formula & symmetry & theory & remark & result \\
\hline
Mn$_{2}$Au$_{3}$Sb$_{3}$ & F$\bar{4}$3m, #216 & r²SCAN+rVV10 & - & cell volume per atom 22 Å^3/atom \\
La$_{2}$FeRhTe$_{6}$ & P$\bar{3}$m1, #164 & r²SCAN+rVV10 & the magnetic order is undecided & net spin moment 0.0 μB/atom \\